Calculated properties

- CuNiIn3 in P3m1, on the lattice of PdNiIn3: r2SCAN meta-GGA mean distance to the nearest neighbour 2.688 Å, mean distance from the Cu site to its 11 nearest neighbours 2.832 Å